Relaxed structures from a DFT study of these cases:
- (2,4-dimethylpentadienyl)(ethylcyclopentadienyl)ruthenium adsorbed on a full inhibitor layer of ethanol (bound by EtOH → C2H5O* + ½ H2; 5.7 per nm²) on bare Ru(0001)
- the reaction Ru(EtCp)(dmpd) → C14H19Ru* + H* (by C-H scission; Ru(EtCp)(dmpd) = (2,4-dimethylpentadienyl)(ethylcyclopentadienyl)ruthenium) at a full inhibitor layer of ethanol (bound by EtOH → C2H5O* + ½ H2; 5.7 per nm²) on bare Ru(0001)
- the reaction [C2H5O]* + Ru(EtCp)(dmpd) → dmpd* + [C2H5O]Ru(EtCp) (Ru(EtCp)(dmpd) = (2,4-dimethylpentadienyl)(ethylcyclopentadienyl)ruthenium) at a full inhibitor layer of ethanol (bound by EtOH → C2H5O* + ½ H2; 5.7 per nm²) on bare Ru(0001)
- (2,4-dimethylpentadienyl)(ethylcyclopentadienyl)ruthenium adsorbed on a full inhibitor layer of ethanol (bound by EtOH → C2H5O* + ½ H2; 5.7 per nm²), less one molecule per cell, on bare Ru(0001)
- the reaction Ru(EtCp)(dmpd) → C14H19Ru* + H* (by C-H scission; Ru(EtCp)(dmpd) = (2,4-dimethylpentadienyl)(ethylcyclopentadienyl)ruthenium) at a full inhibitor layer of ethanol (bound by EtOH → C2H5O* + ½ H2; 5.7 per nm²), less one molecule per cell, on bare Ru(0001)
- the reaction [C2H5O]* + Ru(EtCp)(dmpd) → dmpd* + [C2H5O]Ru(EtCp) (Ru(EtCp)(dmpd) = (2,4-dimethylpentadienyl)(ethylcyclopentadienyl)ruthenium) at a full inhibitor layer of ethanol (bound by EtOH → C2H5O* + ½ H2; 5.7 per nm²), less one molecule per cell, on bare Ru(0001)

They can include metastable forms and reference structures, such as a clean host or a free molecule. Learned potentials proposed many of the starting structures, and made any amorphous part.

A slab (C30H60O8Ru101), relaxed in r2SCAN+rVV10 with the first 50 atoms held:
199
Lattice="13.485 0 0 -6.7425 11.6784 0 0 0 30" pbc="T T F"
Ru 0 1.557 6
Ru 2.697 1.557 6
Ru 5.394 1.557 6
Ru 8.091 1.557 6
Ru 10.788 1.557 6
Ru -1.349 3.893 6
Ru 1.348 3.893 6
Ru 4.045 3.893 6
Ru 6.742 3.893 6
Ru 9.439 3.893 6
Ru -2.697 6.229 6
Ru 0 6.229 6
Ru 2.697 6.229 6
Ru 5.394 6.229 6
Ru 8.091 6.229 6
Ru -4.046 8.564 6
Ru -1.349 8.564 6
Ru 1.348 8.564 6
Ru 4.045 8.564 6
Ru 6.742 8.564 6
Ru -5.394 10.9 6
Ru -2.697 10.9 6
Ru 0 10.9 6
Ru 2.697 10.9 6
Ru 5.394 10.9 6
Ru 1.348 0.779 8.126
Ru 4.045 0.779 8.126
Ru 6.742 0.779 8.126
Ru 9.439 0.779 8.126
Ru 12.136 0.779 8.126
Ru 0 3.114 8.126
Ru 2.697 3.114 8.126
Ru 5.394 3.114 8.126
Ru 8.091 3.114 8.126
Ru 10.788 3.114 8.126
Ru -1.349 5.45 8.126
Ru 1.348 5.45 8.126
Ru 4.045 5.45 8.126
Ru 6.742 5.45 8.126
Ru 9.439 5.45 8.126
Ru -2.697 7.786 8.126
Ru 0 7.786 8.126
Ru 2.697 7.786 8.126
Ru 5.394 7.786 8.126
Ru 8.091 7.786 8.126
Ru -4.046 10.121 8.126
Ru -1.349 10.121 8.126
Ru 1.348 10.121 8.126
Ru 4.045 10.121 8.126
Ru 6.742 10.121 8.126
Ru 0.021 1.55 10.239
Ru 2.68 1.551 10.244
Ru 10.777 1.555 10.248
Ru -1.354 3.904 10.245
Ru 4.055 3.905 10.241
Ru 0.003 6.227 10.225
Ru 8.095 6.238 10.245
Ru -4.054 8.553 10.236
Ru -1.331 8.565 10.247
Ru -0.005 10.898 10.246
Ru 2.717 10.887 10.247
Ru 5.404 1.555 10.255
Ru 8.088 1.57 10.26
Ru 1.355 3.903 10.276
Ru 6.737 3.885 10.254
Ru 9.439 3.888 10.257
Ru -2.697 6.215 10.279
Ru 2.699 6.222 10.272
Ru 5.389 6.226 10.267
Ru 1.345 8.565 10.264
Ru 4.054 8.574 10.257
Ru 6.743 8.558 10.257
Ru -5.388 10.908 10.267
Ru -2.692 10.907 10.251
Ru 5.386 10.889 10.271
Ru 6.777 0.75 12.313
Ru 4.046 0.825 12.298
Ru 9.394 0.766 12.303
Ru 12.122 0.825 12.274
Ru -0.022 3.085 12.286
Ru 2.74 3.109 12.293
Ru 5.349 3.101 12.318
Ru 10.837 3.095 12.314
Ru 8.089 3.152 12.321
Ru 6.772 5.45 12.32
Ru 9.419 5.431 12.311
Ru -1.331 5.468 12.311
Ru 1.345 5.457 12.329
Ru 4.043 5.474 12.302
Ru 5.415 7.746 12.297
Ru -2.719 7.813 12.291
Ru 0.017 7.756 12.314
Ru 2.734 7.782 12.304
Ru 8.064 7.785 12.294
Ru -4.005 10.083 12.285
Ru -1.381 10.087 12.312
Ru 1.322 10.146 12.29
Ru 6.755 10.104 12.298
Ru 1.341 0.732 12.367
Ru 4.051 10.095 12.369
O -1.296 2.344 13.828
O -0.07 6.232 13.844
O 3.995 2.383 13.881
O 8.088 4.701 13.873
O -2.662 9.331 13.872
O 1.338 11.648 13.855
H 2.938 8.244 14.35
H 6.658 10.57 14.308
O 1.248 0.517 14.362
O 4.011 10.041 14.367
H -5.107 10.189 14.665
H 5.374 7.751 14.772
C -5.886 10.954 14.836
C 3.57 8.909 15.024
H 2.924 4.567 15.063
H -1.612 11.345 15.243
H 6.466 1.476 15.324
C -1.206 2.329 15.252
C 3.737 2.586 15.272
H 4.674 4.528 15.329
C 8.114 4.857 15.287
C -0.285 6.297 15.251
H 9.371 6.595 15.258
H 7.635 6.956 15.264
C -2.577 9.436 15.288
C 1.244 11.639 15.275
H 11.102 0.542 15.442
H -1.309 6.659 15.411
H 0.698 8.193 15.413
H -3.368 11.441 15.372
H -0.247 1.867 15.501
H 2.774 2.115 15.494
H 8.106 2.096 15.454
H 10.178 2.05 15.52
H -1.191 3.366 15.596
C 3.725 4.059 15.611
H -0.218 5.279 15.648
C 4.698 8.066 15.582
H -1.688 8.881 15.613
H 0.58 10.813 15.561
H 8.891 4.191 15.682
H 7.146 4.524 15.682
C 8.403 6.29 15.67
H -3.462 8.949 15.719
C -2.489 10.885 15.705
H 2.242 11.433 15.671
C 7.448 1.284 15.765
C 11.111 1.568 15.823
H 4.517 2.066 15.84
H 1.739 6.805 15.766
H 2.871 9.192 15.83
C 0.731 7.209 15.891
H 4.317 7.162 16.068
H 5.282 8.644 16.301
C -6.227 10.984 16.32
H 6.335 11.531 16.511
H -2.508 4.642 16.593
H 3.562 4.198 16.684
H 7.142 9.967 16.7
H 8.433 6.395 16.758
H -2.404 10.97 16.792
H 7.361 1.293 16.855
H 11.167 1.558 16.914
H -5.409 11.466 16.862
H 0.534 7.329 16.959
H 0.913 4.264 17.09
H 0.819 2.534 17.601
C -2.538 4.786 17.662
C 0.689 3.567 17.895
H -1.27 6.611 17.98
H 9.632 3.125 18.35
C -1.879 5.823 18.399
H -0.234 1.333 18.462
H 1.629 5.984 18.538
C 10.217 4 18.592
Ru -1.108 3.884 19.075
C -0.903 1.728 19.213
C 1.044 4.028 19.198
H 11.682 1.131 19.339
H 2.885 5.106 19.399
C 1.81 5.311 19.377
C -2.21 5.685 19.783
C 10.415 4.546 19.895
H 1.545 5.824 20.304
C -0.417 2.334 20.409
C 0.572 3.363 20.369
H -0.919 7.174 20.55
H 9.982 4.162 20.807
C -1.828 6.65 20.862
H -2.61 7.416 20.931
H 0.818 3.832 21.318
H 11.416 1.687 21.614
C -1.033 2.004 21.742
H -0.494 1.173 22.207
H -0.811 5.291 22.199
C -1.619 6.023 22.233
H -1.011 2.85 22.43
H -2.518 5.508 22.578
H -1.368 6.782 22.975

A slab (C30H60O8Ru101), relaxed in r2SCAN+rVV10 with the first 50 atoms held:
199
Lattice="13.485 0 0 -6.7425 11.6784 0 0 0 30" pbc="T T F"
Ru 0 1.557 6
Ru 2.697 1.557 6
Ru 5.394 1.557 6
Ru 8.091 1.557 6
Ru 10.788 1.557 6
Ru -1.349 3.893 6
Ru 1.348 3.893 6
Ru 4.045 3.893 6
Ru 6.742 3.893 6
Ru 9.439 3.893 6
Ru -2.697 6.229 6
Ru 0 6.229 6
Ru 2.697 6.229 6
Ru 5.394 6.229 6
Ru 8.091 6.229 6
Ru -4.046 8.564 6
Ru -1.349 8.564 6
Ru 1.348 8.564 6
Ru 4.045 8.564 6
Ru 6.742 8.564 6
Ru -5.394 10.9 6
Ru -2.697 10.9 6
Ru 0 10.9 6
Ru 2.697 10.9 6
Ru 5.394 10.9 6
Ru 1.348 0.779 8.126
Ru 4.045 0.779 8.126
Ru 6.742 0.779 8.126
Ru 9.439 0.779 8.126
Ru 12.136 0.779 8.126
Ru 0 3.114 8.126
Ru 2.697 3.114 8.126
Ru 5.394 3.114 8.126
Ru 8.091 3.114 8.126
Ru 10.788 3.114 8.126
Ru -1.349 5.45 8.126
Ru 1.348 5.45 8.126
Ru 4.045 5.45 8.126
Ru 6.742 5.45 8.126
Ru 9.439 5.45 8.126
Ru -2.697 7.786 8.126
Ru 0 7.786 8.126
Ru 2.697 7.786 8.126
Ru 5.394 7.786 8.126
Ru 8.091 7.786 8.126
Ru -4.046 10.121 8.126
Ru -1.349 10.121 8.126
Ru 1.348 10.121 8.126
Ru 4.045 10.121 8.126
Ru 6.742 10.121 8.126
Ru 0.017 1.547 10.24
Ru 2.68 1.551 10.244
Ru 4.051 3.898 10.247
Ru 0 6.223 10.225
Ru 8.098 6.235 10.244
Ru -4.058 8.556 10.242
Ru -1.33 8.566 10.248
Ru 4.051 8.567 10.218
Ru -0.007 10.901 10.244
Ru 2.715 10.9 10.246
Ru 5.406 1.554 10.256
Ru 8.087 1.569 10.264
Ru 10.778 1.558 10.252
Ru -1.355 3.905 10.251
Ru 1.355 3.9 10.273
Ru 6.734 3.887 10.257
Ru 9.44 3.887 10.257
Ru -2.695 6.213 10.279
Ru 2.697 6.224 10.269
Ru 5.397 6.23 10.276
Ru 6.744 8.549 10.269
Ru 1.345 8.559 10.276
Ru -5.386 10.911 10.262
Ru -2.693 10.905 10.251
Ru 5.386 10.899 10.271
Ru 6.779 0.75 12.317
Ru 9.404 0.747 12.314
Ru 4.048 0.824 12.294
Ru 12.103 0.808 12.289
Ru -0.024 3.078 12.285
Ru 2.731 3.107 12.297
Ru 5.35 3.1 12.322
Ru 10.834 3.096 12.318
Ru 8.085 3.155 12.319
Ru 4.04 5.44 12.299
Ru 6.775 5.446 12.32
Ru 9.424 5.426 12.31
Ru -1.334 5.464 12.318
Ru 1.35 5.457 12.325
Ru -2.717 7.811 12.287
Ru 0.018 7.75 12.311
Ru 2.742 7.803 12.309
Ru 5.397 7.787 12.336
Ru 8.062 7.782 12.298
Ru -4.008 10.08 12.289
Ru -1.383 10.086 12.311
Ru 1.32 10.15 12.289
Ru 4.056 10.093 12.31
Ru 6.778 10.103 12.294
Ru 1.336 0.739 12.367
O -1.311 2.366 13.848
O -0.019 6.227 13.841
O 3.986 2.36 13.883
O 8.111 4.711 13.883
O 4.082 8.638 13.859
O -2.673 9.322 13.858
O 1.341 11.643 13.872
H 7.261 10.241 14.304
O 1.301 0.505 14.37
H 6.116 11.546 14.748
C -6.317 11.239 14.868
H 2.923 4.517 15.094
H 9.605 6.517 15.243
H 7.919 7.04 15.15
H 6.474 1.506 15.314
C -1.197 2.453 15.263
C 3.718 2.527 15.276
C 8.183 4.906 15.289
C -0.025 6.326 15.26
H 1.985 7.044 15.335
H 0.766 8.322 15.283
C 4.187 8.831 15.269
C -2.619 9.421 15.273
H -1.59 11.296 15.251
H -3.351 11.436 15.307
C 1.24 11.661 15.289
H 8.117 2.119 15.421
H 4.67 4.454 15.385
H 4.834 9.7 15.436
H -0.217 2.046 15.535
H 2.752 2.054 15.48
H -1.214 3.515 15.533
H 5.738 7.374 15.527
H 11.138 0.67 15.607
C 3.712 3.992 15.645
C 8.598 6.321 15.624
H -1.04 6.611 15.569
H -1.76 8.831 15.623
H 3.188 9.074 15.648
H 0.57 10.846 15.591
H 10.204 2.166 15.67
H 8.914 4.194 15.693
H 7.201 4.666 15.716
H 0.195 5.332 15.668
C 1.001 7.34 15.706
H -3.532 8.964 15.675
C -2.498 10.868 15.684
H 2.234 11.456 15.705
C 7.456 1.318 15.756
H 4.492 1.992 15.838
H 4.11 6.736 15.765
C 11.161 1.712 15.938
C 4.751 7.601 15.938
C -6.046 10.915 16.33
H -5.047 10.501 16.467
H 3.537 4.114 16.719
H 8.583 6.477 16.707
H 6.708 10.196 16.709
H 7.374 1.351 16.846
H 1.043 7.416 16.796
H -2.456 10.967 16.772
H 0.623 0.152 16.923
H 11.288 1.748 17.023
H -2.464 4.944 16.958
H 4.842 7.761 17.016
H 0.519 3.935 17.297
H -3.09 8.035 17.825
H 0.46 2.245 17.929
H -0.835 6.914 17.938
C -2.678 4.847 18.014
H 9.541 3.01 18.091
C 0.336 3.295 18.157
H -1.855 9.118 18.481
C 10.031 3.818 18.611
H 1.299 5.744 18.576
C -2.411 8.196 18.665
C -1.463 7.006 18.828
H -0.522 1.09 18.933
C -2.207 5.729 19.038
Ru -1.403 3.676 19.402
C 0.753 3.844 19.406
H 2.602 4.926 19.427
C 1.527 5.133 19.451
H -3.018 8.335 19.561
C 12.318 1.54 19.675
H -0.788 7.183 19.671
H 11.425 0.952 19.878
C 10.019 4.048 20.026
C -2.699 5.226 20.283
H 1.313 5.716 20.349
C 0.336 3.269 20.644
C -0.639 2.237 20.803
H 9.503 3.448 20.76
H -2.538 5.682 21.25
H 0.609 3.814 21.544
H 11.242 1.68 22.114
C 12.277 2.015 22.179
H -0.645 1.232 22.697
H -1.172 2.919 22.79

A slab (C16H40O8Ru100), relaxed in r2SCAN+rVV10 with the first 50 atoms held:
164
Lattice="13.485 0 0 -6.7425 11.6784 0 0 0 25" pbc="T T F"
Ru 0 1.557 6
Ru 2.697 1.557 6
Ru 5.394 1.557 6
Ru 8.091 1.557 6
Ru 10.788 1.557 6
Ru -1.349 3.893 6
Ru 1.348 3.893 6
Ru 4.045 3.893 6
Ru 6.742 3.893 6
Ru 9.439 3.893 6
Ru -2.697 6.229 6
Ru 0 6.229 6
Ru 2.697 6.229 6
Ru 5.394 6.229 6
Ru 8.091 6.229 6
Ru -4.046 8.564 6
Ru -1.349 8.564 6
Ru 1.348 8.564 6
Ru 4.045 8.564 6
Ru 6.742 8.564 6
Ru -5.394 10.9 6
Ru -2.697 10.9 6
Ru 0 10.9 6
Ru 2.697 10.9 6
Ru 5.394 10.9 6
Ru 1.348 0.779 8.126
Ru 4.045 0.779 8.126
Ru 6.742 0.779 8.126
Ru 9.439 0.779 8.126
Ru 12.136 0.779 8.126
Ru 0 3.114 8.126
Ru 2.697 3.114 8.126
Ru 5.394 3.114 8.126
Ru 8.091 3.114 8.126
Ru 10.788 3.114 8.126
Ru -1.349 5.45 8.126
Ru 1.348 5.45 8.126
Ru 4.045 5.45 8.126
Ru 6.742 5.45 8.126
Ru 9.439 5.45 8.126
Ru -2.697 7.786 8.126
Ru 0 7.786 8.126
Ru 2.697 7.786 8.126
Ru 5.394 7.786 8.126
Ru 8.091 7.786 8.126
Ru -4.046 10.121 8.126
Ru -1.349 10.121 8.126
Ru 1.348 10.121 8.126
Ru 4.045 10.121 8.126
Ru 6.742 10.121 8.126
Ru 0.018 1.548 10.241
Ru 2.68 1.551 10.243
Ru 4.053 3.9 10.246
Ru 0 6.223 10.225
Ru 8.099 6.235 10.244
Ru -4.058 8.556 10.242
Ru -1.329 8.565 10.25
Ru 4.051 8.567 10.218
Ru -0.008 10.901 10.245
Ru 2.714 10.9 10.245
Ru 5.406 1.554 10.255
Ru 8.087 1.57 10.263
Ru 10.778 1.557 10.251
Ru -1.354 3.906 10.25
Ru 1.354 3.898 10.274
Ru 6.735 3.887 10.256
Ru 9.44 3.887 10.255
Ru -2.695 6.213 10.277
Ru 2.699 6.224 10.268
Ru 5.397 6.231 10.277
Ru 6.745 8.55 10.27
Ru 1.344 8.557 10.277
Ru -5.386 10.912 10.264
Ru -2.693 10.905 10.251
Ru 5.386 10.901 10.271
Ru 9.406 0.747 12.314
Ru 4.049 0.822 12.293
Ru 6.778 0.75 12.317
Ru 12.102 0.805 12.289
Ru -0.027 3.081 12.287
Ru 2.736 3.108 12.296
Ru 5.352 3.099 12.32
Ru 10.838 3.093 12.315
Ru 8.086 3.156 12.317
Ru 4.039 5.44 12.299
Ru 6.775 5.446 12.32
Ru 9.426 5.425 12.308
Ru -1.332 5.464 12.317
Ru 1.353 5.456 12.325
Ru 0.021 7.749 12.316
Ru -2.718 7.813 12.287
Ru 2.742 7.804 12.309
Ru 5.398 7.789 12.336
Ru 8.062 7.782 12.299
Ru -4.011 10.08 12.292
Ru -1.384 10.086 12.314
Ru 4.055 10.094 12.31
Ru 6.779 10.104 12.296
Ru 1.32 10.151 12.289
Ru 1.336 0.746 12.368
O 0 6.192 13.843
O -1.326 2.387 13.863
O 3.999 2.358 13.879
O 8.121 4.7 13.883
O 4.085 8.64 13.857
O -2.679 9.31 13.859
O 1.338 11.642 13.868
H 7.202 10.312 14.333
O 1.294 0.551 14.372
H 6.097 11.648 14.766
C -6.344 11.315 14.887
H 3.14 4.596 15.074
H 9.702 6.435 15.213
H 8.034 7.022 15.182
H 6.409 1.426 15.324
C 3.748 2.545 15.272
C -1.304 2.552 15.274
C 8.225 4.879 15.289
C 0.055 6.161 15.267
H 2.043 6.938 15.324
C 4.2 8.835 15.266
C -2.621 9.384 15.277
H -1.59 11.256 15.275
H -3.35 11.401 15.345
C 1.231 11.641 15.286
H 8.025 2.104 15.441
H 4.869 4.379 15.385
H 4.805 9.735 15.426
H 10.097 2.128 15.466
H 2.746 2.153 15.476
H -1.39 3.625 15.48
H 5.828 7.46 15.492
H 0.787 8.172 15.472
H -0.329 2.202 15.635
C 3.872 4.005 15.637
H 0.327 5.141 15.565
C 8.701 6.274 15.625
H -0.951 6.378 15.647
H -1.76 8.788 15.609
H 0.588 10.799 15.574
H 11.134 0.726 15.734
H 8.937 4.137 15.674
H 7.243 4.673 15.733
H -3.533 8.922 15.675
H 3.195 9.025 15.66
C -2.496 10.824 15.708
H 2.229 11.466 15.702
C 7.397 1.273 15.765
H 4.473 1.945 15.832
H 4.238 6.738 15.752
C 1.069 7.158 15.77
C 11.038 1.8 15.911
C 4.838 7.633 15.92
C -6.073 11.009 16.353
H -5.095 10.547 16.486
H 3.699 4.153 16.707
H 8.726 6.421 16.708
H 6.651 10.334 16.752
H -2.444 10.906 16.798
H 0.648 0.26 16.929
H 7.313 1.29 16.855
H 1.157 7.111 16.859
H 11.007 1.976 16.989
H 4.936 7.792 16.997

A slab (C16H40O8Ru100), relaxed in r2SCAN+rVV10 with the first 50 atoms held:
164
Lattice="13.485 0 0 -6.7425 11.6784 0 0 0 25" pbc="T T F"
Ru 0 1.557 6
Ru 2.697 1.557 6
Ru 5.394 1.557 6
Ru 8.091 1.557 6
Ru 10.788 1.557 6
Ru -1.349 3.893 6
Ru 1.348 3.893 6
Ru 4.045 3.893 6
Ru 6.742 3.893 6
Ru 9.439 3.893 6
Ru -2.697 6.229 6
Ru 0 6.229 6
Ru 2.697 6.229 6
Ru 5.394 6.229 6
Ru 8.091 6.229 6
Ru -4.046 8.564 6
Ru -1.349 8.564 6
Ru 1.348 8.564 6
Ru 4.045 8.564 6
Ru 6.742 8.564 6
Ru -5.394 10.9 6
Ru -2.697 10.9 6
Ru 0 10.9 6
Ru 2.697 10.9 6
Ru 5.394 10.9 6
Ru 1.348 0.779 8.126
Ru 4.045 0.779 8.126
Ru 6.742 0.779 8.126
Ru 9.439 0.779 8.126
Ru 12.136 0.779 8.126
Ru 0 3.114 8.126
Ru 2.697 3.114 8.126
Ru 5.394 3.114 8.126
Ru 8.091 3.114 8.126
Ru 10.788 3.114 8.126
Ru -1.349 5.45 8.126
Ru 1.348 5.45 8.126
Ru 4.045 5.45 8.126
Ru 6.742 5.45 8.126
Ru 9.439 5.45 8.126
Ru -2.697 7.786 8.126
Ru 0 7.786 8.126
Ru 2.697 7.786 8.126
Ru 5.394 7.786 8.126
Ru 8.091 7.786 8.126
Ru -4.046 10.121 8.126
Ru -1.349 10.121 8.126
Ru 1.348 10.121 8.126
Ru 4.045 10.121 8.126
Ru 6.742 10.121 8.126
Ru 0.013 1.562 10.248
Ru 2.681 1.563 10.246
Ru 8.087 1.565 10.247
Ru -1.356 3.896 10.241
Ru 4.049 3.892 10.245
Ru 0 6.226 10.23
Ru 8.096 6.222 10.22
Ru -1.335 8.573 10.239
Ru 4.046 8.567 10.218
Ru -5.39 10.905 10.22
Ru -0.015 10.904 10.239
Ru 2.716 10.9 10.241
Ru 5.401 1.561 10.252
Ru 10.78 1.561 10.254
Ru 1.355 3.898 10.282
Ru 6.735 3.893 10.27
Ru 9.443 3.895 10.264
Ru -2.707 6.215 10.278
Ru 2.699 6.219 10.264
Ru 5.396 6.222 10.262
Ru -4.051 8.559 10.268
Ru 1.346 8.551 10.277
Ru 6.748 8.559 10.281
Ru -2.682 10.899 10.284
Ru 5.387 10.904 10.289
Ru 1.35 0.741 12.299
Ru 4.064 0.821 12.296
Ru 6.784 0.75 12.312
Ru 9.401 0.76 12.307
Ru 12.104 0.806 12.302
Ru -0.028 3.083 12.303
Ru 2.733 3.097 12.313
Ru 5.382 3.106 12.328
Ru 8.091 3.098 12.287
Ru 10.82 3.102 12.312
Ru -1.336 5.445 12.304
Ru 4.052 5.432 12.295
Ru 9.435 5.434 12.329
Ru 1.357 5.458 12.324
Ru 6.753 5.453 12.318
Ru 8.095 7.727 12.32
Ru -2.671 7.838 12.305
Ru 0.002 7.752 12.309
Ru 2.746 7.796 12.307
Ru 5.359 7.803 12.306
Ru -4.086 10.141 12.295
Ru -1.356 10.077 12.329
Ru 4.054 10.088 12.313
Ru 6.786 10.142 12.306
Ru 1.345 10.165 12.273
O -0.003 6.127 13.841
O 4.006 2.377 13.9
O -1.384 2.486 13.913
O 8.094 6.094 13.86
O 4.025 8.6 13.864
O -5.316 10.964 13.875
O 1.335 11.624 13.871
O -1.64 8.79 13.972
H 0.905 1.539 15.119
H 3.925 4.763 15.113
H -4.026 8.352 15.091
H 9.777 2.363 15.171
C -1.652 2.952 15.231
H -1.851 4.03 15.175
C 7.987 5.758 15.243
H 4.725 10.766 15.231
H 6.136 1.028 15.281
C 3.824 2.624 15.291
H 7.767 4.685 15.305
C 0.093 6.078 15.259
H 5.965 6.44 15.347
H 2.137 6.701 15.301
C 4.002 8.762 15.279
C -2.05 9.167 15.279
H 5.997 9.549 15.341
H -2.363 10.218 15.272
C -5.125 11.211 15.266
C 1.168 11.527 15.281
H 5.479 3.983 15.447
H 0.969 8.025 15.395
H -4.073 11.483 15.413
H 2.751 2.596 15.505
H 0.652 10.582 15.494
H 13.154 0.383 15.601
H 7.603 1.963 15.576
H 0.303 5.042 15.55
H 2.987 9.055 15.566
C 0.717 0.65 15.729
C 4.412 3.96 15.68
H 8.959 5.933 15.714
H -0.882 6.365 15.67
C 1.181 7.006 15.733
H 4.222 7.792 15.739
C 4.997 9.813 15.694
H 2.162 11.49 15.742
C 7.101 1.017 15.793
C 10.646 2.229 15.823
H -0.756 2.801 15.844
H -2.834 7.231 15.754
C -3.165 8.271 15.763
H -5.319 10.281 15.812
H 10.847 1.159 15.908
H 4.303 1.813 15.853
C 6.902 6.582 15.891
H 7.16 7.643 15.858
H -1.176 9.084 15.942
H 4.272 4.149 16.748
H 0.9 0.889 16.78
H 10.41 2.622 16.816
H 1.261 6.996 16.823
H -3.474 8.534 16.78
H 5.016 9.929 16.781
H 6.938 0.939 16.871
H 6.758 6.285 16.933
